Simulation summary

Task: estimate the rev-vdW-DF2 result for Cu₂ZnSnS₂TeSe (Cm, monoclinic) (remark: doubtful: it includes the strain energy of another functional's geometry).
Answer: energy of mixing from Cu2ZnSnS2Se2 and Cu2ZnSnS2Te2 in the Fmm2 structure 1.525 meV/atom